DFT-r2SCAN gives Ni₃Si (space group Pm-3m) (L1_2 phase, under uniaxial tensile stress along [100]) (remark: run without spin, though a magnetic state lies lower at the highest stress; past the first instability in r2SCAN) a d(Ni–Ni) (most elongated Ni–Ni bond, tensile strain ε = 20%) of 2.660 Å, a d(Ni–Ni) (most elongated Ni–Ni bond, tensile strain ε = 22.5%) of 2.691 Å, a d(Ni–Ni) (most elongated Ni–Ni bond, tensile strain ε = 25%) of 2.723 Å, a d(Ni–Ni) (most elongated Ni–Ni bond, tensile strain ε = 27.5%) of 2.754 Å, a d(Ni–Ni) (most elongated Ni–Ni bond, tensile strain ε = 30%) of 2.786 Å and a d(Ni–Ni) (most elongated Ni–Ni bond, tensile strain ε = 32.5%) of 2.819 Å.